* polar orthorhombic HfO$_2$ [Pca2$_1$], Sr substitutional on Hf paired with a H interstitial defect, charge 0, spin 1/2, about C1 symmetry, nucleus: Hf with 7 O at 2.01 to 2.27 Å, 3.99 Å from the atom with the most spin: hybrid DFT (HSE06) (remark: this charge is never the stable one; the electron may be partly the host's own; the isotropic part lacks core polarization) isotropic ¹⁷⁷Hf hyperfine coupling a 19.8 MHz, axial ¹⁷⁷Hf hyperfine coupling b (A∥ = a + 2b) 4.78 MHz